When the product complex (PC) for the ligand exchange Nb(CH3)3Cl2(g) + AlH3(g) → NbH(CH3)2Cl2(g) + AlH2(CH3)(g) (S = 0) is calculated with ωB97X-D3(BJ), the Cl-Al Mayer bond order (additional bond between the two reactants) is 0.67 and the total Hirshfeld charge on the first reactant's atoms is 0.01 e.
We ran ωB97X-D3(BJ) on the product complex (PC) for the ligand exchange NbCl5(g) + AlH3(g) → NbHCl4(g) + AlH2Cl(g) (S = 0) and found that its Cl-Al Mayer bond order (additional bond between the two reactants) is 0.72 and its total Hirshfeld charge on the first reactant's atoms is -0.03 e.